formula	space group	system	method	remark	adsorption energy of OH less that of OOH by RPBE [eV]
Au$_{2}$Hg	#63	slab: large	RPBE	−3.04 eV on another face	-3.32